We ran HSE06 on IrNiCu (space group I4mm) (2.5 GPa) and found that its mean atomic volume is 12 Å³ per atom.